Simulation summary

GdIPo (Pmmn) | r²SCAN+rVV10 | in-plane electron mass 1.2 m0 | DOS effective mass m_d* of the conduction band 2.1 m0 | effective density of states for electrons at T = 300 K 7.6e+19 per cm³ | CB1–CB2 separation within the CBM spin channel 0.00 eV | m_h 0.56 m0 | in-plane effective mass of holes 0.38 m0
Cl6NaNp (C2/m) | r²SCAN+rVV10 | in-plane electron mass 7.3 m0 | DOS effective mass m_d* of the conduction band 5.2 m0 | effective density of states for electrons at T = 300 K 2.9e+20 per cm³ | CB1–CB2 separation within the CBM spin channel 0.01 eV | separation between the spin-up and spin-down conduction band minima 0.75 eV | m_h 6.7 m0
iridium tetraiodide (IrI4) (C2/m) | r²SCAN+rVV10 | in-plane electron mass 1.7 m0 | DOS effective mass m_d* of the conduction band 2.6 m0 | effective density of states for electrons at T = 300 K 1.1e+20 per cm³ | gap to the next-higher conduction band 0.08 eV | m_h 1.0 m0 | in-plane effective mass of holes 1.2 m0
TlAu3O6 (C2/m) | r²SCAN+rVV10 | in-plane electron mass 1.2 m0 | DOS effective mass m_d* of the conduction band 1.8 m0 | effective density of states for electrons at T = 300 K 5.9e+19 per cm³ | gap to the next-higher conduction band 0.99 eV | m_h 1.3 m0 | in-plane effective mass of holes 1.4 m0
C14H24Ag2F4O4S4 (P-1) | r²SCAN+rVV10 | in-plane electron mass 7.0 m0 | DOS effective mass m_d* of the conduction band 7.3 m0 | effective density of states for electrons at T = 300 K 4.9e+20 per cm³ | gap to the next-higher conduction band 0.29 eV | m_h 4.2 m0 | in-plane effective mass of holes 6.0 m0
C4H7LiO2 (P2_1/c) | r²SCAN+rVV10 | in-plane electron mass 2.3 m0 | DOS effective mass m_d* of the conduction band 3.7 m0 | effective density of states for electrons at T = 300 K 1.8e+20 per cm³ | gap to the next-higher conduction band 0.19 eV | m_h 30 m0 | in-plane effective mass of holes 21 m0
AuSbSe (Pc) | r²SCAN+rVV10 | in-plane electron mass 0.39 m0 | DOS effective mass m_d* of the conduction band 0.93 m0 | effective density of states for electrons at T = 300 K 2.3e+19 per cm³ | gap to the next-higher conduction band 0.24 eV | m_h 0.53 m0 | in-plane effective mass of holes 0.83 m0
IO2U (Cmcm) | r²SCAN+rVV10 | in-plane electron mass 14 m0 | DOS effective mass m_d* of the conduction band 11 m0 | effective density of states for electrons at T = 300 K 8.7e+20 per cm³ | CB1–CB2 separation within the CBM spin channel 0.06 eV | m_h 2.1 m0 | in-plane effective mass of holes 1.4 m0
Cl2S2Th (C2/m) | r²SCAN+rVV10 | in-plane electron mass 1.3 m0 | DOS effective mass m_d* of the conduction band 2.2 m0 | effective density of states for electrons at T = 300 K 8.3e+19 per cm³ | gap to the next-higher conduction band 0.05 eV | m_h 2.4 m0 | in-plane effective mass of holes 4.5 m0
C5H4MgN2O5 (P2_1) | r²SCAN+rVV10 | in-plane electron mass 9.0 m0 | DOS effective mass m_d* of the conduction band 12 m0 | effective density of states for electrons at T = 300 K 1.1e+21 per cm³ | gap to the next-higher conduction band 0.00 eV | m_h 8.5 m0 | in-plane effective mass of holes 7.0 m0
F9KTe2 (P-1) | r²SCAN+rVV10 | in-plane electron mass 7.3 m0 | DOS effective mass m_d* of the conduction band 7.4 m0 | effective density of states for electrons at T = 300 K 5e+20 per cm³ | gap to the next-higher conduction band 0.09 eV | m_h 4.1 m0 | in-plane effective mass of holes 2.8 m0
USn2Cl8 (C2/m) | r²SCAN+rVV10 | in-plane electron mass 3.6 m0 | DOS effective mass m_d* of the conduction band 6.8 m0 | effective density of states for electrons at T = 300 K 4.5e+20 per cm³ | CB1–CB2 separation within the CBM spin channel 0.00 eV | m_h 9.0 m0 | in-plane effective mass of holes 6.0 m0
uranyl metaborate (UB2O6) (C2/c) | r²SCAN+rVV10 | in-plane electron mass 20 m0 | DOS effective mass m_d* of the conduction band 35 m0 | effective density of states for electrons at T = 300 K 5.2e+21 per cm³ | gap to the next-higher conduction band 0.00 eV | m_h 5.9 m0 | in-plane effective mass of holes 6.0 m0
C6H18FeHgN4S5Sb2 (P-1) | r²SCAN+rVV10 | in-plane electron mass 41 m0 | DOS effective mass m_d* of the conduction band 14 m0 | effective density of states for electrons at T = 300 K 1.3e+21 per cm³ | CB1–CB2 separation within the CBM spin channel 0.24 eV | effective hole mass for density of states calculations 18 m0 | effective density of states at the valence band edge at 300 K 1.9e+21 per cm³
bismuth oxide (Bi2O3) (Pbcn) | r²SCAN+rVV10 | in-plane electron mass 0.72 m0 | DOS effective mass m_d* of the conduction band 2.5 m0 | effective density of states for electrons at T = 300 K 9.8e+19 per cm³ | gap to the next-higher conduction band 0.00 eV | m_h 2.0 m0 | in-plane effective mass of holes 1.9 m0
InMgScSe3 (Cmcm) | r²SCAN+rVV10 | in-plane electron mass 0.80 m0 | DOS effective mass m_d* of the conduction band 2.3 m0 | effective density of states for electrons at T = 300 K 8.5e+19 per cm³ | gap to the next-higher conduction band 0.00 eV | m_h 1.1 m0 | in-plane effective mass of holes 0.95 m0
BrClLu2S2 (Pmm2) | r²SCAN+rVV10 | in-plane electron mass 0.64 m0 | DOS effective mass m_d* of the conduction band 0.82 m0 | effective density of states for electrons at T = 300 K 1.9e+19 per cm³ | gap to the next-higher conduction band 0.11 eV | m_h 0.81 m0 | in-plane effective mass of holes 0.54 m0
Pt2S6Sn (C2/m) | r²SCAN+rVV10 | in-plane electron mass 0.64 m0 | DOS effective mass m_d* of the conduction band 1.2 m0 | effective density of states for electrons at T = 300 K 3.4e+19 per cm³ | gap to the next-higher conduction band 0.24 eV | m_h 1.3 m0 | in-plane effective mass of holes 2.4 m0
Br4Pd4Te3 (P-1) | r²SCAN+rVV10 | in-plane electron mass 0.48 m0 | DOS effective mass m_d* of the conduction band 3.2 m0 | effective density of states for electrons at T = 300 K 1.4e+20 per cm³ | gap to the next-higher conduction band 0.02 eV | m_h 3.6 m0 | in-plane effective mass of holes 3.0 m0
barium hypophosphite (Ba(H2PO2)2) (Ccce) | r²SCAN+rVV10 | in-plane electron mass 0.82 m0 | DOS effective mass m_d* of the conduction band 0.77 m0 | effective density of states for electrons at T = 300 K 1.7e+19 per cm³ | gap to the next-higher conduction band 0.77 eV | m_h 1.8 m0 | in-plane effective mass of holes 1.8 m0
paralaurionite (lead hydroxychloride) | r²SCAN+rVV10 | in-plane electron mass 0.34 m0 | DOS effective mass m_d* of the conduction band 0.80 m0 | effective density of states for electrons at T = 300 K 1.8e+19 per cm³ | gap to the next-higher conduction band 0.40 eV | m_h 1.3 m0 | in-plane effective mass of holes 0.98 m0
H7LiO16S4 (P1) | r²SCAN+rVV10 | in-plane electron mass 0.60 m0 | DOS effective mass m_d* of the conduction band 0.57 m0 | effective density of states for electrons at T = 300 K 1.1e+19 per cm³ | gap to the next-higher conduction band 1.56 eV | m_h 35 m0 | in-plane effective mass of holes 48 m0
Cl12Cu5Sb (C2/m) | r²SCAN+rVV10 | in-plane electron mass 29 m0 | DOS effective mass m_d* of the conduction band 13 m0 | effective density of states for electrons at T = 300 K 1.1e+21 per cm³ | CB1–CB2 separation within the CBM spin channel 0.00 eV | effective hole mass for density of states calculations 14 m0 | effective density of states at the valence band edge at 300 K 1.3e+21 per cm³
Hg2P2Se6 (C2/c) | r²SCAN+rVV10 | in-plane electron mass 0.35 m0 | DOS effective mass m_d* of the conduction band 0.54 m0 | effective density of states for electrons at T = 300 K 1e+19 per cm³ | gap to the next-higher conduction band 0.17 eV | m_h 1.2 m0 | in-plane effective mass of holes 1.1 m0